DFT results

According to r2SCAN+U shifted to the HSE06 gap, monoclinic Sr2FeWO6 has a refractive index at 589 nm (nearly perpendicular to the ab plane) of 2.30, a refractive index at 589 nm (at 8° from a) of 2.45 and a refractive index at 589 nm (along b) of 2.53.

According to r2SCAN+U+rVV10 shifted to the HSE06 gap, CdFeCl4 (space group I-4) has a refractive index at 589 nm (across c) of 1.81 and a refractive index at 589 nm (along c) of 1.82.

According to r2SCAN+rVV10 shifted to the HSE06 gap, RbLiPb2Br6 (space group R3, rhombohedral) has a refractive index at 589 nm (across c) of 2.14 and a refractive index at 589 nm (along c) of 2.13.

At the r2SCAN shifted to the HSE06 gap level, schafarzikite-type MgSb2O4 shows a refractive index at 589 nm (across c) of 2.10 and a refractive index at 589 nm (along c) of 2.16.

At the r2SCAN shifted to the HSE06 gap level, NpCm2N4 (space group Pbam) shows a refractive index at 589 nm (along a) of 3.51, a refractive index at 589 nm (along b) of 3.44 and a refractive index at 589 nm (along c) of 3.46.

At the r2SCAN+U+rVV10 shifted to the HSE06 gap level, NH4MnPO4·H2O (space group Pnma) shows a refractive index at 589 nm (along a) of 1.60, a refractive index at 589 nm (along b) of 1.62 and a refractive index at 589 nm (along c) of 1.63.

At the r2SCAN shifted to the HSE06 gap level, CuBSeS (space group Cc, monoclinic) shows a refractive index at 589 nm (along c) of 2.89, a refractive index at 589 nm (along b) of 2.97 and a refractive index at 589 nm (perpendicular to the bc plane) of 3.02.

At the r2SCAN+U+rVV10 shifted to the HSE06 gap level, Na3Tl3MnBr8 (space group R-3m) shows a refractive index at 589 nm (across c) of 1.95 and a refractive index at 589 nm (along c) of 2.06.

At the r2SCAN+rVV10 shifted to the HSE06 gap level, NpBr4 (space group P2/c) shows a refractive index at 589 nm (at 16° from a) of 2.01, a refractive index at 589 nm (at 37° from c) of 2.16 and a refractive index at 589 nm (along b) of 2.18.

At the r2SCAN+rVV10 shifted to the HSE06 gap level, Na3Ac2UTe6 (space group C2/m) shows a refractive index at 589 nm (at 39° from c) of 2.51, a refractive index at 589 nm (at 55° from b) of 2.69 and a refractive index at 589 nm (at 35° from b) of 2.74.

According to r2SCAN+rVV10 shifted to the HSE06 gap, C5H5O4Cl (space group P-1, triclinic) has a refractive index at 589 nm (at 23° from b) of 1.56, a refractive index at 589 nm (at 35° from c) of 1.70 and a refractive index at 589 nm (at 36° from a) of 1.85.

According to r2SCAN+rVV10 shifted to the HSE06 gap, Na3Ba3AsP2 (space group P-62m, hexagonal) has a refractive index at 589 nm (across c) of 3.33 and a refractive index at 589 nm (along c) of 3.17.

According to r2SCAN shifted to the HSE06 gap, FrAcF4 (space group P4/mmm, tetragonal) has a refractive index at 589 nm (across c) of 1.56 and a refractive index at 589 nm (along c) of 1.54.

At the r2SCAN shifted to the HSE06 gap with spin–orbit coupling level, Th2NpN5 (space group C2/c, monoclinic) shows a refractive index at 589 nm (at 37° from a) of 3.26, a refractive index at 589 nm (along b) of 3.36 and a refractive index at 589 nm (at 17° from c) of 3.47.

According to r2SCAN+rVV10 shifted to the HSE06 gap, As2OS2 (space group P1, triclinic) has a refractive index at 589 nm (at 28° from a) of 2.70, a refractive index at 589 nm (at 48° from c) of 2.78 and a refractive index at 589 nm (at 16° from b) of 3.36.

At the r2SCAN shifted to the HSE06 gap level, BaLuCuSe2S (space group Cmcm) shows a refractive index at 589 nm (along a) of 2.72, a refractive index at 589 nm (along b) of 2.65 and a refractive index at 589 nm (along c) of 2.69.

At the r2SCAN+U+rVV10 shifted to the HSE06 gap level, KBaCrCl6 (space group P-31c, trigonal) shows a refractive index at 589 nm (across c) of 1.77 and a refractive index at 589 nm (along c) of 1.74.

According to r2SCAN+rVV10 shifted to the HSE06 gap, C20H22Ag2F12O4S4 (space group P-1) has a refractive index at 589 nm (at 41° from a) of 1.64, a refractive index at 589 nm (at 11° from c) of 1.71 and a refractive index at 589 nm (at 25° from b) of 1.79.

At the r2SCAN shifted to the HSE06 gap level, BaTiSiO5 (space group C2/c, monoclinic) shows a refractive index at 589 nm (nearly perpendicular to the bc plane) of 1.95, a refractive index at 589 nm (along b) of 2.01 and a refractive index at 589 nm (at 3° from c) of 2.18.

At the r2SCAN+rVV10 shifted to the HSE06 gap level, C18H14F2N2Si (space group P-1, triclinic) shows a refractive index at 589 nm (at 43° from a) of 1.69, a refractive index at 589 nm (at 50° from b) of 1.83 and a refractive index at 589 nm (at 40° from c) of 2.42.

At the r2SCAN+rVV10 shifted to the HSE06 gap level, KGeBr3 (space group P21/m, monoclinic) shows a refractive index at 589 nm (along c) of 1.96, a refractive index at 589 nm (along b) of 2.04 and a refractive index at 589 nm (perpendicular to the bc plane) of 2.11.

At the r2SCAN+U shifted to the HSE06 gap level, Na2FeO3 (space group P-1, triclinic) shows a refractive index at 589 nm (at 53° from c) of 2.02, a refractive index at 589 nm (at 43° from c) of 2.53 and a refractive index at 589 nm (at 29° from a) of 2.86.

According to r2SCAN shifted to the HSE06 gap, RbMgPdF6 (space group Imma, orthorhombic) has a refractive index at 589 nm (along a) of 1.59, a refractive index at 589 nm (along b) of 1.84 and a refractive index at 589 nm (along c) of 1.56.

According to r2SCAN shifted to the HSE06 gap, KCo5Se8 (space group C2/m, monoclinic) has a refractive index at 589 nm (at 49° from a) of 3.11, a refractive index at 589 nm (at 33° from c) of 2.67 and a refractive index at 589 nm (along b) of 3.51.